First-principles data

amorphous ternary oxide containing gallium and zinc in a mole ratio of 2 to 1, O atom (bonded to 2 Ga and 1 Zn; 3.16 Å from the defect) at an O vacancy (charge 0; the missing O was bonded to 2 Ga and 1 Zn; nearest metals Zn at 1.6 Å, Ga at 1.7 Å, Ga at 2.4 Å, Ga at 3.1 Å and Ga at 3.2 Å) / DFT (r2SCAN) (remark: not checked against measurements; a learned potential made the glass; with the core hole its sign may differ) / initial-state ΔBE(O 1s) vs. the O mean in the defect-free film 0.01 eV / initial-state O 1s core-level shift (CLS) from the same atom's binding energy in the pristine structure -0.10 eV
amorphous multicomponent oxide with In, Ga and Zn cations in a mole ratio of 5:1:3, O atom (bonded to 2 In and 2 Zn; 3.38 Å from the defect) at an O vacancy (charge 0; the missing O was bonded to 4 In; nearest metals In at 1.8 Å, In at 1.9 Å, In at 1.9 Å, In at 3.6 Å and In at 3.7 Å) / DFT (r2SCAN) (remark: not checked against measurements; a learned potential made the glass; with the core hole its sign may differ) / initial-state ΔBE(O 1s) vs. the O mean in the defect-free film -0.03 eV / initial-state O 1s core-level shift (CLS) from the same atom's binding energy in the pristine structure 0.10 eV
amorphous ternary oxide containing indium and gallium in a mole ratio of 1 to 1, O atom (bonded to 1 In and 2 Ga; 2.69 Å from the defect) at an O vacancy holding one H (charge -1; as H on metal; the missing O was bonded to 1 In and 2 Ga; nearest metals Ga at 1.7 Å, In at 2.0 Å, Ga at 3.0 Å, Ga at 3.5 Å and Ga at 3.5 Å) / DFT (r2SCAN) (remark: not checked against measurements; a learned potential made the glass; it may ionize in a larger cell; metals trap two of the electrons, and in HSE06 such forms are almost never as stable as charge +1; includes a lasting rearrangement of the glass; without the cell's charged background, about 0.2 eV higher per unit of positive charge; with the core hole its sign may differ) / initial-state ΔBE(O 1s) vs. the O mean in the defect-free film 0.62 eV / initial-state O 1s core-level shift (CLS) from the same atom's binding energy in the pristine structure 0.48 eV
a-InGaZnO4 model prepared by cooling at 270 K/ps, O atom (bonded to 1 In and 2 Ga; 3.46 Å from the defect) at interstitial H (charge +1; as a hydroxyl; nearest metals Zn at 2.3 Å, Zn at 2.5 Å, Ga at 2.7 Å, Ga at 3.0 Å and In at 3.0 Å) / DFT (r2SCAN) (remark: not checked against measurements; a learned potential made the glass; without the cell's charged background, about 0.2 eV higher per unit of positive charge; with the core hole its sign may differ) / initial-state ΔBE(O 1s) vs. the O mean in the defect-free film 0.36 eV / initial-state O 1s core-level shift (CLS) from the same atom's binding energy in the pristine structure 0.41 eV
amorphous multicomponent oxide with In, Ga and Zn cations in a mole ratio of 2:3:1, O atom (bonded to 2 In and 1 Zn; 3.06 Å from the defect) at an O vacancy holding one H (charge +1; as H on metal; the missing O was bonded to 3 In; nearest metals In at 2.0 Å, In at 2.1 Å, In at 2.4 Å, Ga at 3.1 Å and Zn at 3.3 Å) / DFT (r2SCAN) (remark: not checked against measurements; a learned potential made the glass; without the cell's charged background, about 0.2 eV higher per unit of positive charge; with the core hole its sign may differ) / initial-state ΔBE(O 1s) vs. the O mean in the defect-free film -0.23 eV / initial-state O 1s core-level shift (CLS) from the same atom's binding energy in the pristine structure 0.19 eV
amorphous In-Ga oxide (In:Ga = 2:1), O atom (bonded to 1 In and 2 Ga; 2.88 Å from the defect) at an O vacancy (charge +2; the missing O was bonded to 2 In and 1 Ga; nearest metals Ga at 2.0 Å, In at 2.3 Å, In at 2.5 Å, Ga at 2.7 Å and In at 3.0 Å) / DFT (r2SCAN) (remark: not checked against measurements; a learned potential made the glass; without the cell's charged background, about 0.2 eV higher per unit of positive charge; with the core hole its sign may differ) / initial-state ΔBE(O 1s) vs. the O mean in the defect-free film 0.04 eV / initial-state O 1s core-level shift (CLS) from the same atom's binding energy in the pristine structure -0.04 eV
amorphous Ga2O3, O atom (bonded to 3 Ga; 3.97 Å from the defect) (the higher in shift of 2 such) at an O vacancy holding one H (charge -1; as H on metal; the missing O was bonded to 3 Ga; nearest metals Ga at 1.7 Å, Ga at 1.9 Å, Ga at 2.1 Å, Ga at 3.1 Å and Ga at 3.3 Å) / DFT (r2SCAN) (remark: not checked against measurements; a learned potential made the glass; metals trap two of the electrons; includes a lasting rearrangement of the glass; without the cell's charged background, about 0.2 eV higher per unit of positive charge; with the core hole its sign may differ) / initial-state ΔBE(O 1s) vs. the O mean in the defect-free film 0.36 eV / initial-state O 1s core-level shift (CLS) from the same atom's binding energy in the pristine structure -0.14 eV
amorphous multicomponent oxide with In, Ga and Zn cations in a mole ratio of 1:3:6, O atom (bonded to 2 Ga and 1 Zn; 3.31 Å from the defect) at interstitial H (charge -1; as H on metal; nearest metals Zn at 1.6 Å, Zn at 1.7 Å, Zn at 2.8 Å, Zn at 2.8 Å and Ga at 2.9 Å) / DFT (r2SCAN) (remark: not checked against measurements; a learned potential made the glass; usually not the lowest form at this charge; includes a lasting rearrangement of the glass; without the cell's charged background, about 0.2 eV higher per unit of positive charge; with the core hole its sign may differ) / initial-state ΔBE(O 1s) vs. the O mean in the defect-free film -0.23 eV / initial-state O 1s core-level shift (CLS) from the same atom's binding energy in the pristine structure -0.07 eV